First-principles data

Sn5Si4Ge (space group Cm); mBEEF; calculated band-gap energy: 0.0 eV
cubic InN, Cl(N), 1-in-16 replacement; HSE06 hybrid DFT (remark: doubtful); net magnetic moment of the simulation cell (spin only): 0.250 Bohr magnetons; largest on-site spin moment: 0.009 Bohr magnetons
ordered Sn0.4Ge0.2Si0.4 (space group C2/m), (110) facet, H-capped slab of thickness 8.2 Å; DFT (PBEsol); slab thickness between the outermost non-H nuclei: 7.851 angstrom; minimum pair distance r_min (H atoms omitted): 2.352 angstrom
BaAgSbSe3 (space group P21/m), (010) surface, 10.6 Å film; r2SCAN meta-GGA; surface formation energy: 0.5 J/m2
BiSF (space group P63mc), neutral F vacancy, 24-atom cell, from the pure elements; DFT-LDA (remark: doubtful: it includes the strain energy of another functional's geometry); E_form: 4.1 eV
MgRuNiAl (space group F-43m), (110) surface, 12.6 Å film; HSE06 hybrid DFT (remark: doubtful); density of electronic states g(E) within roughly 0.2 eV on either side of the Fermi level: 0.373 states/eV per atom
monoclinic LaTaO4 (space group P21/c), Sn substituting for Ta, 25% Sn; r2SCAN meta-GGA; calculated width of the largest electronic gap close to EF: 4.125 eV; calculated E_LUMO − E_HOMO: 0.000 eV
Au2Cu, (001) film, about 11 Å thick, with Zn for the outermost Au; HSE06 hybrid DFT; calculated band-gap energy: 0.0 eV
ω-Ti; r2SCAN meta-GGA; density of electronic states g(E) within roughly 0.4 eV on either side of the Fermi level: 1.030 states/eV per atom
Ga2GeO5 (space group Pnnm), Sn(Ga) (6-fold site), 1-in-8 replacement; r2SCAN meta-GGA; a-axis lattice constant: 8.159 angstrom; cell parameter along the b axis: 8.356 angstrom; lattice constant c: 5.957 angstrom; average distance from the dopant site to its 6 nearest neighbors: 2.109 angstrom; lattice volume change on a per-atom basis: 3.322 %
Pd2Sn4Sb (space group R-3m); PBEsol+DMFT; largest persistent d-electron local moment in the paramagnet: 0.002 Bohr magnetons; max. instantaneous d moment: 0.701 Bohr magnetons
BaHfSn2O7 (space group C2); r2SCAN meta-GGA (remark: doubtful); hole effective mass (harmonic mean over directions): 3.966 m_0
CaAl2Se4 (space group I422); r2SCAN meta-GGA; E_f: -1.4 eV per atom
MnHgTe2 (space group R-3m); DFT (PBEsol); a-axis lattice constant: 3.801 angstrom; lattice constant c: 23.68 angstrom
Nb7S12 (space group C2/m), sheet, 1 layer; rev-vdW-DF2; cleavage energy Ecl: 0.4 J/m2
ordered Hf0.5Zr0.5S2 (space group C2/m); rVV10; volume per atom: 23 Å³/atom